Computed values

Co$_{4}$VGeO$_{8}$ (P1, #1) / r2SCAN meta-GGA / maximum spin magnetic moment on a single atom: 2.660 μ_B